Calculated properties

We ran BLYP on ZrPt2O6 (No. 162) (remark: without LO-TO splitting) and found that its highest zone-center phonon is 683 cm-1.